HSE06 hybrid DFT gives B-site Sb (Sb_B) in zincblende BAs (total magnetic moment 0 μB for q = +2 and 1 μB for q = +1) (remark: such values missed their lab check) a full width at half maximum of the emission band at 0 K for electron capture at charge +2 of 0.12 eV and an emission linewidth at 0 K for hole capture by the +1 charge state of 0.13 eV.
optB88-vdW//rev-vdW-DF2 predicts that the reaction Pt(CH3)2(cod)(g) + 6 H2(g) → Pt(s) + 5/2 C2H4(g) + 5 CH4(g) (cod: 1,5-cyclooctadiene) (remark: this method missed its lab check, putting depositions too far uphill) has a ΔE_elec of reaction of -4.08 eV, a reaction free energy at 200 °C with each gas at 1 bar of -4.51 eV, a reaction free energy at 300 °C with each gas at 1 bar of -4.74 eV and a reaction free energy at 400 °C with each gas at 1 bar of -4.94 eV.
LAK on r2SCAN geometries predicts that GaN (P63mc) with Al on 1.39% of the Ga sites (6.1×10²⁰ cm⁻³) (periodic array of neutral dopants, at the undoped r2SCAN lattice, no spin-orbit coupling) (remark: not checked against measurements) has a doping-induced valence band edge shift (aligned at the host cores) of -0.011 eV, a Bloch character retained by the valence band edge of 99 %, a VBM weight on Al of 0.1 %, a ΔEC on doping (host-core aligned) of 0.013 eV, a remaining spectral weight at the bottom of the conduction band of 100 % and a percentage contribution of aluminum to the conduction band minimum (CBM) of 0.3 %.
r2SCAN meta-GGA predicts that Au solute in RuSi (Pm3̄m) (element-rich limits at μi = μi(pure element) or where a vacancy formation energy reaches zero, other compounds neglected) (remark: not checked against measurements; this route is in doubt) has an equilibrium interstitial diffusion activation energy Q in the Ru-rich limit, measured from its lowest-energy site of 7.36 eV and an equilibrium interstitial diffusion activation energy Q in the Si-rich limit, measured from its lowest-energy site of 7.09 eV.
RPBE on rescaled rev-vdW-DF2 geometries predicts that subsurface N_i in ScSi(010) (Sc termination) (c < a < b setting, N coverage 1.7 nm⁻², lowest-energy site at depth ≤ 2.15 Å) (remark: the same calculation in rev-vdW-DF2 missed its lab check on pure metals) has an incorporation energy of N with μ_N = E(NH₃) − 3/2 E(H₂) (gas-phase molecules, negative when exothermic) of 0.86 eV.
r2SCAN meta-GGA gives Be interstitial migration in W (Pm3̄n) (remark: this method missed its lab check) a height of the highest saddle point above the substitutional configuration of the diffusing atom of 2.97 eV.
PBE0-D3(BJ)/SMD//B3LYP-D4 predicts that Ge-Si bond breaking by HF(aq) plus H₃O⁺(aq) in SiGe modeled as a Ge(SiH₃)₂(OH)-SiH₃ cluster (1 M pre-complexed etchant, +3 explicit H2O, direct reaction, no adduct formed) (remark: this method missed its lab check; the change with temperature is unreliable; ωB97M-V's barriers for Ge and SiGe are far above those from measured etch rates) has a per-bond log10 TST rate (rate in s⁻¹) for 1 M preassociated etchant at T = 80 °C of -12.8.
detailed balance with unit sticking on rev-vdW-DF2 predicts that cyclo[CH2CH2CH2CHCH] adsorbed on Ir(100) (remark: this method missed its lab check on binding energies) has a log10 of the desorption rate constant in s⁻¹ at 200 °C of -1.9, a log10 of the desorption rate constant in s⁻¹ at 300 °C of 1.5 and a log10 of the desorption rate constant in s⁻¹ at 400 °C of 3.9.
DFT (PBEsol) gives a single Ga adatom on Pd(100) a distance to the closest Pd atom at the energetically most favorable site of 2.42 Å, a height above the topmost atom of the clean surface at the most stable adsorption site of 1.38 Å, a Bader charge at the most stable site of 0.55 e and an absolute value of the Hirshfeld-projected spin moment on the adatom, most stable site of 0.00 μ_B.
RPBE ΔSCF on r2SCAN+rVV10 geometries predicts that an F atom (bonded to C) of intact adsorbed CF on TiSi₂(001) (Strukturbericht C54, clean surface) (adsorbed at an areal density of 0.64/nm²) (remark: not checked against measurements; the thin slab distorts; the surface is metastable, as it has a lower form; at best metastable, as a reacted form is lower) has a F 1s BE shift (after adding the work function of the surface without adsorbates, reference: F attached to H in HF vapor) of -5.20 eV.
r2SCAN meta-GGA gives Co substituting for Al at the coincidence interface of RuAl(110) with Ta-terminated WC-type TaN(0001) (one solute atom per 1.51 nm², matched at 6:10 surface cells, rotated by 24.7°, TaN strained by 1.6% and -0.5%) (remark: this method missed its lab check; an idealized interface, with no sites tried inside the TaN; its electronic state is unsure; the host has moments that may be an artifact; the conductor would break within itself first) a Rice-Wang embrittlement energy per solute atom, signed negative for embrittlers and positive for cohesion enhancers, solute ending up on the TaN fracture surface of 1.51 eV and a solute effect on work of separation, ΔW_sep per unit area, solute on the TaN cleavage surface of 0.16 J/m^2.
DD-RSH-CAM predicts that Y on In's site in ZnInGaO4 (R3m) (remark: the carriers may be the host's own; a charge may not be stable; a further charge may be stable) has a most positive stable charge of 1 e.
r2SCAN ΔSCF on r2SCAN+rVV10 geometries gives a surface Zr atom (bonded to 6 O, and to Co of the adsorbate; 1.1 Å below the adsorbate-free surface's top heavy atom) beside intact adsorbed CoCp(CO)2 on bare m-ZrO₂(1̄11) surface (adsorbed at an areal density of 0.75/nm²) (remark: its lab check passed, but had no case like this; less sure, as electrons probably drifted into a level that the hole pulls down; less sure for a transition metal in a compound) a zirconium 3d5/2 core-electron binding energy shift (ΔCEBE) from the same level in the substrate of -0.04 eV and a ΔBE_final(Zr 3d5/2) vs. substrate peak of -0.12 eV.
transition-state theory on r2SCAN+rVV10 predicts that a single Hf adatom at an A step (with a square microfacet) of Re(0001) (remark: this method missed its lab check on barriers; only a scale, as the barrier is under 3 kT) has a terrace hopping rate per path at 250 °C of 7.9e+10 s⁻¹ and a terrace hopping rate per path at 400 °C of 1.5e+11 s⁻¹.
r2SCAN-D4/SMD//B3LYP-D4 gives Ti(OH)₃–OTi(OH)₃ + H2O (aqueous Ti–O cleavage, TiO₂ cluster model) (1 additional explicit water molecule(s), neat water, hydrolysis pathway) (remark: this method missed its lab check; the metal has fewer neighbors than in many solids, so may react far more easily than its film; the metal may hold too few waters; ωB97M-V's barriers on metals are below measured ones; forms with a further bridge, which can be much lower, were left out) a maximum Gibbs energy rise from the reactants or any minimum to a later transition state at 25 °C of 38.8 kJ/mol and a log₁₀(k_TST/s⁻¹) per bond (pure H₂O, 25 °C) of 6.0.
DD-r2SCAN predicts that F on C's site next to a vacancy of C in 4H-SiC (P63mc) (on the hexagonal site of C and the quasi-cubic site of C, net spin 1 μB at charge +2 and 0 μB at charge +1, in a metastable form at charge +2) (remark: it has rearranged away from the named sites; such values missed their lab check) has a ΔE_rel at q = +2, initial geometry q = +1 of 0.65 eV, a Huang–Rhys factor for lattice relaxation after the charge-state change +1 → +2, evaluated in charge state +2 of 17, an effective harmonic phonon energy of the q = +2 potential energy curve in the +2/+1 configuration coordinate diagram of 34 meV, a ΔE_rel at q = +1, initial geometry q = +2 of 0.60 eV, a Huang–Rhys factor for lattice relaxation after the charge-state change +2 → +1, evaluated in charge state +1 of 15 and an effective harmonic phonon energy of the q = +1 potential energy curve in the +2/+1 configuration coordinate diagram of 36 meV.
PBEsol (partly with r2SCAN force constants) + T-matrix and Boltzmann transport predicts that interstitial Cu in alpha-Al2O3 (R-3c) (charge +2, 1 unpaired electron, no free-carrier scattering, 1e20 defects/cm³) (remark: the same calculation in r2SCAN missed its lab check on dopants that give free carriers; the defect's scattering is probably a little low; leaves out scattering by the defect's spin or reorientation; sensitive to a small gap between the defect's levels) has a κ_lat perpendicular to c at room temperature of 25.2 W m⁻¹ K⁻¹ and a κL ∥ c at room temperature of 25.5 W m⁻¹ K⁻¹.
CCSD(T)//ωB97X-D3(BJ) predicts that the gas-phase dissociative electron attachment e⁻ + SiCl3(OtBu) → SiCl3⁻ + OtBu (remark: not checked against measurements) has a thermodynamic energy threshold E_thr at 0 K of 2.30 eV.
RPBE on r2SCAN+rVV10 geometries predicts that tetragonal (P4mm) PbZr₀.₅Ti₀.₅O₃(001) sandwiched between short-circuited Ag(001) electrodes (16 cation planes thick, ending in (Zr,Ti)O2 below and PbO above, ordered alloy, fcc Ag strained to fit the film, single domain, at the bottom electrode) (remark: the same calculation in r2SCAN+rVV10 missed its lab check; sensitive to the k-mesh; an interface reacted; a band edge may be pinned at the Fermi level; includes any change in the interface's bonding) has a ΔφBn on switching P from pointing toward the electrode to pointing away from it of 1.60 eV.
r2SCAN meta-GGA gives Tl occupying Au lattice sites at the Σ7 (321)[1̄11] symmetric tilt grain boundary in fcc Au (GB coverage of one Tl atom per 0.32 nm², uniaxial strain along the GB normal at 0 K with no lateral strain, 44-site bicrystal supercell, shortest dimension 5.1 Å, 12 Å between GBs, zero strain at the solute-free bicrystal length, positive in tension) (remark: a rearranged structure's, as it has already given way in part) a normal component of stress at 18% extension of 5.4 GPa.
r2SCAN-D4//rev-vdW-DF2 gives solid Lu(C14H26NO2)3 (C14H26NO2 has SMILES COCCN=C(C=C([O-])C(C)(C)C)C(C)(C)C) (hypothetical P21/c molecular crystal with 4 formula units in the primitive cell, packing taken from the Er analog) (remark: the same calculation in rev-vdW-DF2 missed its lab check on differences between like compounds) a static-lattice sublimation energy of 159.9 kJ/mol, a ΔH_sub(298 K) estimated as ΔE_static − 2RT of 154.9 kJ/mol and a D4 vdW part of the vibrationless sublimation energy of 124.8 kJ/mol.
PBE0-D3(BJ) on r2SCAN+rVV10 geometries gives one Ne atom in glassy Al₂SiO₅ (remark: not checked against measurements; a learned potential made the glass; in some cells counted from a lower form of the glass) a solution energy at the most stable site (relative to the free gas, negative if bound, median of 5 cells) of 0.07 eV.
ωB97M-V/SMD//B3LYP-D4 gives Si–O bond scission in aqueous Si(OH)₃-OSi(OSiH₃)₃, a molecular model of SiO₂, by H2O with the aid of H₃PO₄ (with 3 extra explicit water molecules and 1 M etchant, via an associative route) (remark: this method missed its lab check) a G(reactant complex) − G(separated reactants) at 25 °C of 13.3 kJ/mol, an activation free energy from the separated reactants to the first transition state (Si–O bond formation) at 25 °C of 65.0 kJ/mol, a free energy ΔG of the reaction intermediate referenced to infinitely separated reactants (adduct, 25 °C) of 53.3 kJ/mol, a Gibbs free energy of TS2 (Si–O bond cleavage with 2 H transfers) relative to the separated reactants at 25 °C of 68.1 kJ/mol and a Gibbs energy ΔG of the post-reactive complex relative to the reactants at infinite separation (25 °C) of 31.3 kJ/mol.
ωB97M-V/SMD//B3LYP-D4 predicts that the aqueous cleavage of the Si-N bond of Si(NH2)F2-NHSiH3 (a cluster model of silicon nitride) by F⁻ with NH4⁺ (3 further explicit waters, etchant at 1 mol/L, its parts already together, associative path) (remark: this method missed its lab check; probably overstates the barrier, as another protonated group would leave first; ωB97M-V's Si-N barriers are far below those from measured etch rates) has a maximum Gibbs energy rise from the reactants or any minimum to a later transition state at 25 °C of 28.3 kJ/mol and a per-bond log10 TST rate (rate in s⁻¹) for 1 M preassociated etchant at T = 25 °C of 7.8.
r2SCAN+rVV10 predicts that a bilayer of GaSe-type Ga2SeTe (Te-Ga-Ga-Se from the bottom) on SnSe2 with its upper layer shifted 7/12 of the cell's long diagonal from AbC CaaC stacking (bottom-up site labels, anion sites upper case, layers lattice-matched by strain, AbC AbbA located at 1/3) (remark: not checked against measurements; rough, as the gap is nearly or fully closed) has an energy relative to AbC AbbA stacking of 11.21 meV per unit cell, a vdW gap d_vdW (atomic plane to atomic plane) of 3.422 Å and an electrostatic potential offset between vacuum plateaus (top minus bottom) of -111.0 mV.
DFT (PBEsol) predicts that 2D NbOI₂ (monolayer, NbOI₂ prototype) (polar mode amplitude set to zero at the polar-phase cell parameters, biaxial strain +4%) (remark: not checked against measurements) has a ΔE relative to the polar phase of 209.42 meV per 8-atom cell.
HSE06 on r2SCAN geometries gives a Zn atom (bonded to 4 O at 1.93 to 2.00 Å) in a-In–Ga–Zn–O with cation ratio In:Ga:Zn = 1:3:6 (quenched sample no. 8, free of defects) (remark: such values missed their lab check; a learned potential made the glass) a ⁶⁷Zn quadrupolar coupling constant C_Q of 12.8 MHz.
r2SCAN meta-GGA predicts that V-substituted 4H-SiC (P63mc, dopant concentration 7.6×10²⁰ cm⁻³, 1.56% of Si positions) (periodic array of neutral dopants, site beside 4 C (quasi-cubic), at the undoped r2SCAN lattice, site symmetry m) (remark: not checked against measurements; another form is close in energy, and other methods may prefer it) has an average first-shell distance around vanadium of 1.972 Å, a shortest V nearest-neighbor distance of 1.958 Å, a longest V nearest-neighbor bond length of 1.993 Å, a V off-center displacement of 0.05 Å, a magnetic moment per dopant atom of 1 μ_B and an average first-shell distance around the replaced atom in the undoped lattice of 1.885 Å.
PBEsol ΔSCF on r2SCAN+rVV10 geometries gives an O atom (in C10H10O3Y; bonded to 2 O) of the adsorbed product of the step O-Y(C5H5)2* + O3 → O-Y(C5H5)(C5H5O3)* (earlier: YCp3 binds at O-H and loses Cp as CpH) on hydroxylated α-cristobalite SiO₂(101) (single silanols, 4.9 OH/nm²) (adsorbed at an areal density of 0.61/nm²) (remark: not checked against measurements; the product may have lower forms; less sure, as electrons probably drifted into a level that the hole pulls down) an O 1s BE shift relative to gas-phase O₃, O bonded to 2 O of -7.32 eV.
r2SCAN-D4/SMD//B3LYP-D4 gives the aqueous cleavage of the Zn-O bond of Zn(OH)(H2O)2-OZn(OH)(H2O)2 (a cluster model of an oxide of In, Ga, Zn or Sn, such as IGZO or ITO) by HF2⁻ (3 further explicit waters, etchant at 1 mol/L, a path on which the metal first binds the new group) (remark: this method missed its lab check; the metal has fewer neighbors than in many solids, so may react far more easily than its film; the metal may hold too few waters; ωB97M-V's barriers on metals are below measured ones; forms with a further bridge, which can be much lower, were left out) a maximum Gibbs energy rise from the reactants or any minimum to a later transition state at 25 °C of 44.3 kJ/mol.
r2SCAN meta-GGA gives Au migration by the interstitial mechanism in NbB2 (P6/mmm) a QB(Au, TS) from Bader charge analysis of -0.66 e, a magnetic moment of Au at the transition state of 0 μ_B, a relaxation volume ΔV_rel at the transition state of 30.5 Å3, a minimum Au-B distance at the transition state of 2.32 Å and a minimum Au-Nb distance at the transition state of 2.54 Å.
rev-vdW-DF2 predicts that AlH₃Cl adsorbate on Al/Cu-terminated θ-phase CuAl₂(101) (remark: some starts fell apart, so it may be short-lived) has a r_max(Al–H), adsorbate-internal bonds of 1.77 Å.